First-principles data

* cubic TiN (titanium nitride) (Fm-3m, no. 225), bound Ar–vacancy pair, with the vacancy on the N site,: RPBE on rescaled r²SCAN geometries (remark: not checked against measurements; the small cell strains the interstitial, raising its energy) common logarithm of the vacancy content per matrix atom that puts half of the Ar in Ar–vacancy complexes at 100 °C -78.4, common logarithm of the vacancy content per matrix atom that puts half of the Ar in Ar–vacancy complexes at 400 °C -43.0, common logarithm of the vacancy content per matrix atom that puts half of the Ar in Ar–vacancy complexes at 800 °C -26.6